Computed values

compound  space group  system  theory  remark  result
BiCu  P6_3/mmc  (11-20) slab, 4.4 Å thin film  PBE  -  E_surf 0.4 J m⁻²
Cd3SSeTe  Cm  (010) slab, 4.4 Å thin film  PBE  -  average nearest-neighbor distance 2.565 angstrom; z_max − z_min of the slab's atomic positions 3.241 angstrom; shortest interatomic distance 2.486 angstrom
CoPd  R-3m  (11-20) slab, 6.7 Å thin film  PBE  -  E_surf 1.7 J m⁻²
chalcopyrite AgGaS2  I-42d  (110) surface, 4.0 Å film  revPBE  -  CBM depth below vacuum 3.6 eV
TiCu2Al  P4mm  (110) slab, 4.1 Å thin film  PBE  -  theoretical band gap 0.0 eV
Pd6Si2Ge  P3  neutral Si vacancy defect (Vac(Si)) (site 1 of 2), 27 atoms/cell  r²SCAN  -  DOS near E_F (about ±0.4 eV) 0.321 states/eV per atom
CuInO2  P6_3/mmc  N on the O site (N(O)), 6.25% N substitution  LDA  -  maximum spin magnetic moment on a single atom 0.172 μB
Hf3SSe5  Cm  ultrathin sheet, thickness of 2 layers  r²SCAN+D3(BJ)-ATM  -  IP 5.9 eV
B2 ScAl  Pm-3m  W on the Sc site (W(Sc)), 1-in-16 replacement  PBEsol  -  average nearest-neighbor distance at the 8-coordinate dopant site 2.820 angstrom; lattice volume change on a per-atom basis -1.133 %
Y2ScAlO6  P-6m2  (11-20) surface, 3.5 Å film  r²SCAN  -  CBM depth below vacuum 2.0 eV
CoPtGeSi  Pmn2_1  (100) slab, 5.2 Å thin film  optB86b-vdW  -  DOS near E_F (about ±0.2 eV) 0.624 states/eV per atom
W5Ge4Si6  P1  -  PBE  -  DOS near E_F (about ±0.4 eV) 0.182 states/eV per atom
ordered W0.5Mo0.5  Cmmm  (010) slab, 4.5 Å thin film  MACE-MPA-0 (machine-learned potential)  -  E_surf 2.8 J m⁻²
SnGe2SiO8  Cmm2  neutral O vacancy defect (Vac(O)) (next to 1 Ge, 1 O, 1 Si and 1 Sn), 24 atoms/cell  LDA  -  theoretical maximum bandgap in the neighbourhood of the Fermi energy 1.731 eV; theoretical E_gap (HOMO-LUMO) 1.731 eV
rock-salt CsCl  Fm-3m  (001) surface, 7.1 Å film  rVV10  doubtful: it includes the strain energy of another functional's geometry  E_surf 0.2 J m⁻²
CoNi2Cu2  I4/mmm  (110) slab, 6.9 Å thin film  PBEsol  -  net magnetic moment μ 0.6 μB/atom